DFT results

Compound  Space group  Method  Bulk modulus [GPa]
Cu₂O(SO₄) (copper oxysulfate)  Fddd  r2SCAN+U  112